{"formula": "3C-SiC", "sg": "F-43m", "case": "O on C's site, charge +2, no free-carrier scattering, 1e20 defects/cm³", "xc": "r2SCAN + T-matrix and Boltzmann transport", "remark": "this method missed its lab check on dopants that give free carriers; the defect's scattering is probably a little low; may not be converged in the phonon mesh", "phonon thermal conductivity at 200 K [W m-1 K-1]": 444, "phonon thermal conductivity at 400 K [W m-1 K-1]": 224, "phonon thermal conductivity at 600 K [W m-1 K-1]": 153}
{"formula": "diamond cubic elemental silicon", "case": "As(i), q = +1, n_def = 1 × 10²⁰ cm⁻³, no scattering by free carriers", "xc": "PBEsol (partly with r2SCAN force constants) + T-matrix and Boltzmann transport", "remark": "the same calculation in r2SCAN missed its lab check on dopants that give free carriers; from a small supercell, whose images affect the defect strongly", "phonon thermal conductivity at 200 K [W m-1 K-1]": 75.9, "phonon thermal conductivity at 400 K [W m-1 K-1]": 42.7, "phonon thermal conductivity at 600 K [W m-1 K-1]": 30.6}